- rupture of the Si–Si bond in Si(SiH3)F2-SiH3 (a cluster representing silicon) by hydrolysis in aqueous medium with HF as promoter, extra explicit waters: 3, etchant: 1 M, mechanism: associative: r2SCAN-D4/SMD//B3LYP-D4 (remark: this method missed its lab check) ΔG of the product complex vs. separated reactants (25 °C) -91.2 kJ mol⁻¹
- the aqueous cleavage of the Si-N bond of Si(OH)2F-NHSiH3 (a cluster model of silicon nitride) by F⁻, 3 further explicit waters, etchant at 1 mol/L, associative path: ωB97M-V/C-PCM//B3LYP-D4 (remark: this method missed its lab check) ΔG of the product complex vs. separated reactants (25 °C) -25.1 kJ mol⁻¹
- Si-N bond-breaking reaction in wet etching of silicon nitride by aqueous F⁻ (cluster model Si(NH2)2(OH)-NH2), extra explicit waters: 3, etchant: 1 M, mechanism: associative: ωB97M-V/SMD//B3LYP-D4 (remark: this method missed its lab check) ΔG of the product complex vs. separated reactants (25 °C) -3.3 kJ mol⁻¹
- Si–Ge bond cleavage in Si(GeH3)(OH)2-GeH3 (a cluster model of SiGe) by F⁻ in aqueous solution, extra explicit waters: 3, etchant: 1 M, mechanism: associative: r2SCAN-D4/SMD//B3LYP-D4 (remark: this method missed its lab check) ΔG of the product complex vs. separated reactants (25 °C) -73.5 kJ mol⁻¹
- aqueous-phase Si–O bond scission in the SiO2 model cluster SiF3-OSiH3 by H2O with the assistance of H2PO4⁻, extra explicit waters: 3, etchant: 1 M, mechanism: associative: LC-ωPBE-D3(BJ)/SMD//B3LYP-D4 (remark: this method missed its lab check) ΔG of the product complex vs. separated reactants (25 °C) 0.4 kJ mol⁻¹
- aqueous Mo-O scission with HCl as the etching species (MoO2(OH)-OMoO2OH cluster for MoO3), 3 extra explicit H2O, [preassociated etchant] = 1 M, via initial coordination of the entering group to the metal: ωB97M-V/SMD//B3LYP-D4 (remark: this method missed its lab check; includes the metal's uptake of water; the metal may hold too few waters; forms with a further bridge, which can be much lower, were left out) ΔG of the product complex vs. separated reactants (25 °C) 14.6 kJ mol⁻¹
- Si–N bond cleavage in Si(OH)3-NHSi(CH3)3 (a cluster model of SiCN) by OH⁻ in aqueous solution, extra explicit waters: 3, etchant: 1 M, mechanism: associative: PBE0-D3(BJ)/SMD//B3LYP-D4 (remark: this method missed its lab check) ΔG of the product complex vs. separated reactants (25 °C) -39.9 kJ mol⁻¹
- rupture of the Si–Si bond in SiH(SiH3)2-SiH3 (a cluster representing silicon) by hydrolysis in aqueous medium with NH3 as promoter, extra explicit waters: 3, etchant: 1 M, mechanism: associative: PBE0-D3(BJ)/SMD//B3LYP-D4 (remark: this method missed its lab check) ΔG of the product complex vs. separated reactants (25 °C) -15.3 kJ mol⁻¹
- the aqueous cleavage of the Si-N bond of SiF3-NHSiH3 (a cluster model of silicon nitride) by water, 3 further explicit waters, in pure water, associative path: r2SCAN-D4/SMD//B3LYP-D4 (remark: this method missed its lab check) ΔG of the product complex vs. separated reactants (25 °C) -53.4 kJ mol⁻¹
- the aqueous cleavage of the Si-N bond of Si(NH2)2F-NHSiH3 (a cluster model of silicon nitride) by water, 1 further explicit water, in pure water, associative path: LC-ωPBE-D3(BJ)/SMD//B3LYP-D4 (remark: this method missed its lab check) ΔG of the product complex vs. separated reactants (25 °C) -52.8 kJ mol⁻¹
- H2SO4-assisted hydrolysis of the Si–N bond in the silicon nitride cluster model Si(OH)3-NH2 in aqueous solution, associative reaction path, 1 M etchant as a preformed complex, 3 added explicit waters: PBE0-D3(BJ)/SMD//B3LYP-D4 (remark: this method missed its lab check) ΔG of the product complex vs. separated reactants (25 °C) -82.6 kJ mol⁻¹
- aqueous In-P scission with H2SO4 as the etching species (In(OH)2(H2O)-PH2 cluster for InP), 3 extra explicit H2O, [preassociated etchant] = 1 M, via initial coordination of the entering group to the metal: r2SCAN-D4/SMD//B3LYP-D4 (remark: this method missed its lab check; includes the metal's uptake of water; the metal may hold too few waters) ΔG of the product complex vs. separated reactants (25 °C) -69.8 kJ mol⁻¹
- H3PO4-promoted aqueous-phase hydrolysis of the Si-O linkage in the Si(OSiH3)(OH)F-OSiH3 cluster representing SiO2, extra explicit waters: 3, etchant: 1 M, mechanism: associative: PBE0-D3(BJ)/SMD//B3LYP-D4 (remark: this method missed its lab check) ΔG of the product complex vs. separated reactants (25 °C) 22.7 kJ mol⁻¹
- Ge–Si bond cleavage in Ge(SiH3)(OH)2-SiH3 (a cluster model of SiGe) by F⁻ in aqueous solution, no further explicit waters, etchant at 1 mol/L, associative path: DLPNO-CCSD(T)/CBS//B3LYP-D4 plus ωB97M-V/SMD solvation (remark: this method missed its lab check; with so few waters the separated reactants lie too high, so the etchant seems too reactive) ΔG of the product complex vs. separated reactants (25 °C) -38.9 kJ mol⁻¹
- Si(OH)3-SnH3 + CH3C(O)OOH reaction in water (Si-Sn bond oxidation, cluster model of SiGeSn), extra explicit H2O: 3, etchant: 1 mol/L, reaction type: multistep oxidation: ωB97M-V/SMD//B3LYP-D4 (remark: this method missed its lab check) ΔG of the product complex vs. separated reactants (25 °C) -461.7 kJ mol⁻¹
- the aqueous cleavage of the Sc-N bond of Sc(OH)2(H2O)-NHSc(OH)2(H2O) (a cluster model of ScN) by HF2⁻, 3 further explicit waters, etchant at 1 mol/L, a path on which the metal first binds the new group: LC-ωPBE-D3(BJ)/SMD//B3LYP-D4 (remark: this method missed its lab check; includes the metal's uptake of water; the metal may hold too few waters; forms with a further bridge, which can be much lower, were left out) ΔG of the product complex vs. separated reactants (25 °C) -149.0 kJ mol⁻¹